Simulation summary

V₂MnBaNa₂O₈ (P3̄) by r²SCAN => total magnetic moment per atom 0.00 μ_B/atom
V₃K₂O₅ (Cm) by r2SCAN+U => mass density 4.34 g/cm3, energy relative to the most stable decomposition products 45 meV atom⁻¹, Fermi-level density of states 0.14 per eV per atom
EuCa₃N₂H₂ (C2/m) by r²SCAN => average volume per atom 16.2 Å³ per atom
Rb2Li4O3 (C2/m) by r2SCAN+rVV10 => incompressibility 30 GPa
TlRa2PaO6 (P63mc) by r²SCAN (remark: the crystal is unstable) => energy required to liberate one O₂ molecule 0.69 eV per molecule
Co₃Mn₅Sb₄ (P4̄2m) by r²SCAN => ΔEf -0.15 eV atom⁻¹
CoF₃ (C2/c), element: Li by r2SCAN+U => calculated band gap after filling with lithium 1.03 eV
Ta₄Be₃CeO₁₂ (P1̄) by r2SCAN+U (remark: the magnetic order is undecided) => max. atomic moment 1.05 Bohr magnetons, magnetization 0.00 T, spin polarization ratio at the Fermi energy (absolute value) 0.0 %, energy of the lowest non-ferromagnetic order relative to the ferromagnetic state -2.5 meV per magnetic atom
BaCaCdSb2 (Cmc21) by GGA-PBE => total magnetic moment per atom 0.00 μ_B/atom
W3Ni3SiP2 (P-62m) by r²SCAN => mass density 12.29 g/cm3, energy relative to the most stable decomposition products 70 meV atom⁻¹, atomisation energy per atom 5.82 eV atom⁻¹, Fermi-level density of states 0.28 per eV per atom
Be₉BO₉N (P3m1) by diffusion Monte Carlo on cohesion (with LDA's fixed nodes) => diffusion Monte Carlo cohesive energy 6.12 eV atom⁻¹
Fe₂O₅As (I4₁/amd) by r²SCAN => max. atomic moment 3.70 Bohr magnetons, energy of the lowest non-ferromagnetic order relative to the ferromagnetic state -66 meV per magnetic atom